PBEsol predicts that ordered In0.5Ga0.5As0.5Sb0.5 (space group Pmm2) (-4.5% strain along [100], no Poisson relaxation) has a lowest optical phonon at the zone centre (negative if imaginary) of 22.33 cm⁻¹.